- wurtzite beryllia, B–F complex (B_Be–F_O), charge -2, atom: B with 1 O at 1.46 Å and 4 Be at 1.90 to 2.02 Å, part of the defect: r2SCAN ΔSCF (remark: such values missed their lab check, which had only other elements) B 1s BE shift referenced to the boron-on-beryllium defect with charge +1 -7.56 eV, initial-state contribution to the B 1s core-level shift relative to substitutional B on the Be site in charge state +1 -6.51 eV, final-state relaxation contribution to the B 1s BE shift (reference: B on the Be sublattice at charge +1) -1.05 eV
- h-BN (P63/mmc), C on B's site next to C on N's site, at the measured lattice, charge 0, atom: B with 2 N at 1.44 to 1.45 Å and 1 C at 1.50 Å, 1.5 Å from the defect: PBEsol ΔSCF on r2SCAN geometries (remark: such values missed their lab check, which had only other elements) B 1s core-level shift relative to the perfect crystal -1.12 eV